DFT results

Task: estimate the rev-vdW-DF2 result for TbAgTe2 [P-421m].
Answer: E_form -0.91 eV atom⁻¹